Calculated properties

[r2SCAN] lithium peroxide (P42/mnm), neutral H at an interstitial site (H_i), 32-atom simulation cell: largest host-atom relaxation distance = 0.717 angstrom
[r2SCAN] lanthanum(III) selenide (P21/m), neutral interstitial La (La_i), 30-atom simulation cell: largest host-atom relaxation distance = 0.483 angstrom